{"compound": "Ag2GaPdY4 (11-20)", "space_group": "R-3m, No. 166", "system": "outermost layer Ag2GaPdY4, subsurface Ag2GaPdY4", "method": "DFT (r2SCAN)", "vacuum work function [eV]": 3.4}
{"compound": "YF3", "space_group": "P63/m", "system": "interstitial Li, in the growth that favours it most", "method": "r2SCAN with HSE06 band edges", "remark": "further charges may be stable", "defect formation enthalpy with the Fermi energy at midgap [eV]": -2.30}
{"compound": "AgScSe2", "space_group": "P-3m1", "system": "(10-11) surface, ending in half a plane of Ag over Se", "method": "DFT (r2SCAN)", "mean tensile surface stress (τ11 + τ22)/2 [N/m]": 0.4}
{"compound": "strontium disulfide", "space_group": "I4/mcm, No. 140", "system": "Br dopant on a S site (BrS)", "method": "r2SCAN with HSE06 band edges", "300 K emission peak width (FWHM) for capture of a CBM electron by the 0 charge state [eV]": 0.46}
{"compound": "rocksalt barium oxide", "system": "O vacancy (VO)", "method": "r2SCAN with HSE06 band edges", "remark": "further charges may be stable", "number of unpaired spins in charge state +2": 0.00, "number of unpaired spins in charge state +1": 1}
{"compound": "BaZnMo2O8", "space_group": "P-3m1", "system": "(01-12) surface, ending in 2 O over O", "method": "DFT (r2SCAN)", "surface energy γ [J/m^2]": 0.3}
{"compound": "Be2Ge2As3P", "space_group": "C2", "system": "Ni on Ge's site", "method": "r2SCAN with HSE06 band edges", "E(0/-1) - E_VBM [eV]": 0.43, "E_CBM - E(0/-1) [eV]": 0.90, "E(-1/-2) - E_VBM [eV]": 1.06, "E_CBM - E(-1/-2) [eV]": 0.27}
{"compound": "FeO7P2Sr (011)", "space_group": "P2_1/c, No. 14", "system": "outermost layer Sr, subsurface half a plane of O, Fe and O", "method": "r2SCAN+U", "sphere-integrated magnetic moment of the topmost iron atoms [μB]": 3.33}
{"compound": "BaSn0.25Mo0.75O3", "space_group": "P4/mmm, No. 123", "system": "chemically disordered alloy", "method": "r2SCAN+U", "ΔHf [eV atom⁻¹]": -2.6}
{"compound": "AsMg2P3Si2 (30-1)", "space_group": "C2, No. 5", "system": "outermost layer P, subsurface Mg2Si2AsP, from the bulk band edges", "method": "DFT (r2SCAN)", "electron affinity (EA) [eV]": 4.1}
{"compound": "ordered Hf0.5Zr0.5O2", "space_group": "Pc, No. 7", "system": "Hf vacancy adjacent to a Ta dopant on a Hf site (VHf–TaHf), compositionally ordered alloy", "method": "DFT (r2SCAN)", "remark": "the host may rearrange around Ta_Hf–v_Hf(0)", "E(0/-1) - E_VBM [eV]": 0.98}
{"compound": "Sr2LaGaO5", "space_group": "Fmmm", "system": "N on O's site, site 16m at 0 0.15 0.15", "method": "DD-RSH-CAM", "E(+3/+2) - E_VBM [eV]": 1.61, "E_CBM - E(+3/+2) [eV]": 4.69}